HSE run on ferroelectric LiNbO3 (R3c), Ir on Li's site (remark: a further charge may be stable) finished: lowest stable charge = -4 e